| Crystal | Space group | Functional | Incompressibility [GPa] |
|---|---|---|---|
| CdHg$_3$Se$_4$ | I$\bar{4}$2m | Stillinger-Weber (force field) | 52 |
| CsBrF | I4/mmm | HSE06 | 17 |
| Ni2MnFe | C2 | MEAM (force field) | 167 |
| HfPtCuIn | F$\bar{4}$3m | PET-OMat-S (machine-learned potential) | 146 |